DFT results

Within vdW-DF-cx, Ti2Pt2SiGe (P-4m2) (remark: doubtful: it includes the strain energy of another functional's geometry) is found to have a ΔE_mix vs. F-43m TiPtGe and F-43m TiPtSi of -1.484 meV atom⁻¹.